First-principles data

With scalar-relativistic r2SCAN, we obtain for a pair of neutral Si and K atoms in vacuum (lowest of the calculated electronic states) a HOMO level at 0.15 Å separation of -3.61 eV, a HOMO level at 0.2 Å separation of -2.56 eV, a HOMO level at 0.25 Å separation of -2.36 eV, a HOMO level at 0.3 Å separation of -2.27 eV, a HOMO level at 0.35 Å separation of -2.24 eV and a HOMO level at 0.4 Å separation of -6.59 eV.

With RPBE//rev-vdW-DF2, we obtain for the (10-11) surface of TaSi2 (P6422) (outer planes as cut: TaSi/Si/Si/Si at depths of 0.0/0.5/1.1/1.2 Å) (remark: not checked against measurements) an E_surf (at mid-range chemical potentials) of 2.1 J/m².

With r²SCAN, we obtain for Au substituting for Si at the Σ5 (001) twist grain boundary in diamond-cubic Si (most stable site, charge 0, one solute atom per 1.48 nm²) a shortest Au-Si distance from the solute of 2.43 Å, a Bader charge of solute Au of -1.05 e, a Hirshfeld magnetic moment of the gold solute of 0.18 Bohr magnetons and a Voronoi volume of the Au solute of 21.9 Å^3.

Calculations on the reaction O-H* + B2H6 → O-BH2* + BH3* + H2 (with further changes of bonds) on methylated amorphous SiO2 (a model of SiOCH), with 2.8 Si-CH3 and 1.4 OH per nm² (1.45 nm² cell) with ωB97M-V//r2SCAN+rVV10 (remark: not checked against measurements; one patch of a glass that a learned potential made; other bonds change too; the slab may have a lower form) yield a reaction energy before product desorption, relative to the separated reactants of 0.00 eV, a reaction energy to the fully separated products, referenced to the separated reactants of 0.19 eV and an E_des of the gaseous product of 0.19 eV.

With PBEsol ΔSCF on r2SCAN geometries, we obtain for an O–Si defect pair (O(i)–Si(Ga)) in beta-gallium oxide (C2/m) (charge -1, on the Ga site with 4 O at 1.84 to 1.87 Å, atom: Si with 5 O at 1.70 to 1.78 Å, part of the defect) (remark: such values missed their lab check; the frozen core may make Si's shifts 10 to 20% too large) a Si 2p XPS chemical shift vs. Si on the Ga site (q = +1) of -1.05 eV.

Calculations on scission of surface-bound TiH(NH) into surface-bound TiH and NH on the N/Ti termination of TiN(100) with RPBE//rev-vdW-DF2 (remark: this method puts whole depositions too far uphill) yield a surface reaction energy ΔE, each adsorbate in its own cell of 2.16 eV.

With r2SCAN+rVV10, we obtain for a 4-monolayer-thick WSe2 film stacked AbA/BcB/CbC/BcB from bottom to top (atomic planes listed from the bottom, A/B/C for anions and a/b/c for cations) (remark: not checked against measurements) a CBM weight on layer 1 from the bottom of 14 %, a CBM weight on layer 2 from the bottom of 32 %, a CBM weight on layer 3 from the bottom of 38 % and a CBM weight on layer 4 from the bottom of 16 %.

With r²SCAN, we obtain for a Ga atom (bonded to 4 O; 3.60 Å from the defect) at an O vacancy holding one H (charge +1; as H on metal; the missing O was bonded to 1 In, 1 Ga and 2 Zn; nearest metals Ga at 1.9 Å, Zn at 2.0 Å, In at 2.3 Å, Zn at 2.6 Å and Ga at 3.5 Å) in amorphous InGaZnO4 with a low mass density of 5.53 g cm⁻³ (remark: such values missed their lab check; a learned potential made the glass) a ⁷¹Ga QCC (C_Q) of 14.8 MHz and an asymmetry ηQ of the quadrupole coupling tensor of 0.36.